Simulation summary

DFT-PBEsol predicts that Sr2SO (P4/mmm, No. 123) (remark: doubtful: the cell and its end members may not have kept one structure) has an energy of mixing from SrO and SrS in the Fm-3m structure of 240.1 meV/atom.